First-principles data

Task: estimate the r2SCAN+rVV10 on rescaled r2SCAN geometries result for V2N (P-31m).
Answer: formation enthalpy -1.13 eV per atom
Experiment gives it a formation enthalpy of -264.5 kJ/mol (298 K).

Task: estimate the r2SCAN+rVV10//rev-vdW-DF2 result for 3C-SiC (remark: not checked against measurements).
Answer: formation enthalpy -0.32 eV per atom
As measured, it has a formation enthalpy of -66.9 kJ/mol (cubic, 298 K).